Computed values

Formula & Case & Functional & Remark & ΔG of the product complex vs. separated reactants (25 °C) [kJ/mol] \\
\hline
cleavage of the Ge–O bond by H$_{3}$PO$_{4}$ in water for the Ge(OH)$_{3}$-OSiH$_{3}$ cluster model of oxidized SiGe & associative pathway, 6 additional explicit waters, etchant concentration 1 mol/L & LC-ωPBE-D3(BJ)/SMD//B3LYP-D4 & this method missed its lab check & 30.6 \\
aqueous Si-O scission with OH⁻ as the etching species (Si(OH)$_{2}$F-OSiH$_{3}$ cluster for SiO$_{2}$) & associative pathway, 6 additional explicit waters, etchant concentration 1 mol/L & LC-ωPBE-D3(BJ)/SMD//B3LYP-D4 & this method missed its lab check & -19.4 \\
the aqueous cleavage of the Si-N bond of Si(OH)3-NH2 (a cluster model of silicon nitride) by HF2⁻ & 1 further explicit water, etchant at 1 mol/L, associative path & PBE0-D3(BJ)/SMD//B3LYP-D4 & this method missed its lab check; with so few waters the separated reactants lie too high, so the etchant seems too reactive & -45.9 \\
H$_{3}$PO$_{4}$-induced splitting of the Si–N bond in a water-solvated silicon nitride cluster (Si(NH$_{2}$)$_{2}$(OH)-NHSiH$_{3}$) & 1 extra explicit H2O, 1 M etchant, associative mechanism & LC-ωPBE-D3(BJ)/SMD//B3LYP-D4 & this method missed its lab check & -64.8 \\
cleavage of the Si–Si bond in the Si cluster model SiH(SiH$_{3}$)$_{2}$-SiH$_{3}$ by aqueous F⁻ & associative pathway, 2 additional explicit waters, etchant concentration 1 mol/L & PBE0-D3(BJ)/SMD//B3LYP-D4 & this method missed its lab check & 0.2 \\
cleavage of Si-O in Si(CF$_{3}$)(OH)$_{2}$-OSiH$_{3}$(aq) under acid hydrolysis by H$_{3}$O⁺, cluster model of a low-k dielectric film or silane monolayer & associative pathway, 3 additional explicit waters, etchant concentration 1 mol/L & LC-ωPBE-D3(BJ)/SMD//B3LYP-D4 & this method missed its lab check; probably too high, as the hydronium must stay beside the bond & 60.2 \\
wet-etch reaction in which liquid water breaks the Si-Si bond of silicon modeled as a SiF$_{3}$-SiH$_{3}$ cluster & in neat water with 3 additional explicit waters, associative route & ωB97M-V/C-PCM//B3LYP-D4 & this method missed its lab check & -89.2 \\
the aqueous cleavage of the Si-N bond of Si(CH3)(NH2)2-NHSiH3 (a cluster model of SiCN) by H2PO4⁻ & 3 further explicit waters, etchant at 1 mol/L, associative path & ωB97M-V/C-PCM//B3LYP-D4 & this method missed its lab check & -36.7 \\
the aqueous cleavage of the Si-Si bond of Si(OH)F-Si on an edge of a ten-atom cage cut from silicon and capped with H, as on a (100) face (a cluster model of silicon) by acid hydrolysis with H3O⁺ & 3 further explicit waters, etchant at 1 mol/L, associative path & ωB97M-V/SMD//B3LYP-D4 & this method missed its lab check; probably too high, as the hydronium must stay beside the bond & -52.4 \\
cleavage of the Mo–O bond by H$_{2}$SO$_{4}$ in water for the MoO$_{2}$(OH)-OMoO$_{2}$OH cluster model of MoO$_{3}$ & microsolvated by 3 additional H2O, c(preassociated etchant) = 1 mol/L, entering ligand first adds to the metal center & ωB97M-V/C-PCM//B3LYP-D4 & this method missed its lab check; includes the metal's uptake of water; the metal may hold too few waters; forms with a further bridge, which can be much lower, were left out & -12.9 \\
the aqueous cleavage of the Si-H bond of Si(OH)3-H by water (helped by NH3) & 3 further explicit waters, etchant at 1 mol/L, associative path & ωB97M-V/C-PCM//B3LYP-D4 & this method missed its lab check & -56.5 \\